1. ZnO, sodium–silver defect pair (NaZn–AgZn), charge 0, spin 1, about Cs symmetry, nucleus: Zn with 4 O at 1.95 to 2.01 Å, 3.25 Å from the atom with the most spin, mean of 2 alike: hybrid DFT (HSE06) ⁶⁷Zn electric quadrupole coupling e²qQ/h 12.0 MHz, η 0.36, local spin population from Voronoi analysis 0.006 electrons, s-projected spin magnetization within the atom's PAW sphere -0.003 electrons, integrated p spin density inside the atomic PAW sphere -0.002 electrons, d-projected spin magnetization within the atom's PAW sphere 0.011 electrons